SevenNet-0 (machine-learned potential) run on Sc2HfO5 (C2/c, No. 15) finished: Voigt–Reuss–Hill shear modulus = 67.19 GPa, modulus of elasticity (Hill average) = 176.6 GPa, polycrystalline Poisson's ratio ν (Hill average) = 0.314, isotropic aggregate V_P = 6.571 km/s, polycrystalline transverse sound velocity = 3.419 km/s, Debye temperature from elastic constants = 489.8 K
DFT-HSE06 run on ScAg2In4 (P4/mmm) finished: computed band gap = 0.00 eV
DFT-r2SCAN run on Al2BP3 (P3m1, No. 156), -1.5% equibiaxial strain in (0001) finished: energy relative to the unstrained structure = 5.395 meV/atom, average in-plane stress (tensile positive) = -3.301 GPa
HSE06+D3(BJ) run on Zn2SiGeSe6 (R3) finished: computed band gap = 1.02 eV
HISS run on InSn (Fddd, No. 70) finished: cell volume per atom = 26.7 Å³ per atom
SevenNet-0 (machine-learned potential) run on TaMo3CN3 (P3m1, No. 156) finished: E_form = -0.26 eV per atom
DFT-r2SCAN run on Ag4O3 (I41/amd, No. 141) finished: E_form = -0.13 eV per atom
HLE17 run on MgVBr4 (P2/m, No. 10) finished: magnetic moment = 0.50 Bohr magnetons per atom
DFT-PBEsol run on CdBe2S2Se (Imm2, No. 44), uniaxial strain ε = +0.8% along [100] finished: energy relative to the unstrained structure = 0.374 meV/atom, uniaxial stress σ (positive in tension) = 0.832 GPa
DFT-HSE06 run on Co3Si (P63/mmc, No. 194) (remark: without LO-TO splitting) finished: ω_max(Γ) = 368 cm-1
SCAN+rVV10 run on Mg5ZnSe2Te4 (P3m1, No. 156) finished: E_form = -1.01 eV per atom
PET-OMat-S (machine-learned potential) run on Y10CuAu (I4/mmm) finished: cell volume per atom = 29.2 Å³ per atom
HSE06+D3(BJ) run on Y2S2BrI (Pmm2, No. 25) finished: computed band gap = 3.53 eV
r²SCAN-L run on Al3NPAs (Imm2, No. 44) finished: electron effective mass m* = 0.21 mₑ
PET-OMat-S (machine-learned potential) run on CSi7 (Cm, No. 8) finished: lowest zone-centre optic mode frequency (negative when imaginary) = 112.4 cm-1
WC run on Lu3InO4F4 (P1) (remark: doubtful) finished: hole eff. mass (directional harmonic avg.) = 1.735 mₑ
DFT-HSE06 run on KIBr2 (R-3m, No. 166) finished: computed band gap = 2.84 eV
BLYP run on Na3Pd (I4/mmm) finished: computed band gap = 0.00 eV
rSCAN run on ZrVCSi (P-3m1, No. 164) (remark: doubtful: it includes the strain energy of another functional's geometry) finished: E_form = -0.67 eV per atom
SevenNet-0 (machine-learned potential) run on Ba2Zn2O2SeTe (P3m1, No. 156) (remark: without LO-TO splitting) finished: ω_max(Γ) = 504 cm-1
GW (G0W0@PBE) run on SrCa2Se3 (Immm, No. 71) finished: computed band gap = 3.53 eV
DFT-r2SCAN run on MgCdZnSe3 (P63mc, No. 186) finished: hole eff. mass (directional harmonic avg.) = 0.517 mₑ
DFT (LDA) run on In2GaAlSb4 (Cm, No. 8) (remark: doubtful: it includes the strain energy of another functional's geometry) finished: E_form = -0.08 eV per atom
DFT-r2SCAN run on Sr2Cu2Ga (Immm, No. 71) finished: E_form = -0.20 eV per atom